First-principles data

## Nb7Cr [I4/mmm]
OFR2 results
D(E) averaged from about 0.2 eV below to about 0.2 eV above EF: 1.344 states/eV per atom

## Pt4GeSe5 [R-3m]
PBEsol results
remark: doubtful
D(E) averaged from about 0.2 eV below to about 0.2 eV above EF: 0.442 states/eV per atom

## FeSi-type PdAl
HISS+SOC results
D(E) averaged from about 0.2 eV below to about 0.2 eV above EF: 0.216 states/eV per atom

## LaAgAuGa2 [P4/nmm]
r²SCAN results
D(E) averaged from about 0.2 eV below to about 0.2 eV above EF: 0.534 states/eV per atom

## Sc3Rh2Pt [P4/mmm]
HISS results
remark: doubtful: the k-mesh, or the interpolation on it, may be too coarse
D(E) averaged from about 0.2 eV below to about 0.2 eV above EF: 0.273 states/eV per atom

## SrCrO2 [P4/mmm], cell parameters taken from SrCuO2
LDA results
D(E) averaged from about 0.2 eV below to about 0.2 eV above EF: 0.888 states/eV per atom
Fermi velocity averaged over the Fermi surface: 2.066 10⁵ m/s
spin polarisation of the electronic states near the Fermi level: 52.03 %
highest spin magnetic moment among all atomic sites: 2.236 μB

## L12 Ni3Sn [Pm-3m]
r²SCAN results
D(E) averaged from about 0.2 eV below to about 0.2 eV above EF: 0.678 states/eV per atom
Fermi velocity averaged over the Fermi surface: 1.501 10⁵ m/s
polycrystalline shear modulus in the Voigt-Reuss-Hill approximation: 86.83 GPa
Hill Young's modulus EH: 225.4 GPa
elastic constant C11: 269.0 GPa
elastic constant C12: 144.8 GPa

## SrAu4Sb4 [I4/m], cell parameters taken from SrAu4Bi4
r²SCAN results
D(E) averaged from about 0.2 eV below to about 0.2 eV above EF: 0.385 states/eV per atom